First-principles data

Within DFT (r2SCAN), a neutral Mg vacancy in MgCdZn2O4 (P-42m) (32-atom cell) is found to have an average outward movement of the atoms coordinating the defect site of 0.266 angstrom and a max. displacement of host atoms of 0.310 angstrom.

A neutral scandium monovacancy (VSc) in intermetallic Sc$_{2}$IrNi$_{3}$ (R$\bar{3}$m) (24-atom cell) was studied in DFT (r2SCAN), where its average outward movement of the atoms coordinating the defect site equals -0.053 angstrom and its max. displacement of host atoms equals 0.525 angstrom.

Within DFT (r2SCAN), a neutral Al vacancy (next to 6 Al and 6 Nb) in Nb2MoAlC2 (P3m1) (48-atom cell) is found to have an average outward movement of the atoms coordinating the defect site of -0.013 angstrom and a max. displacement of host atoms of 0.158 angstrom.

A neutral Sb-on-P antisite in Al4PSb3 (R3m) (32-atom cell) was studied in DFT (r2SCAN), where its average outward movement of the atoms coordinating the defect site equals 0.173 angstrom and its max. displacement of host atoms equals 0.221 angstrom.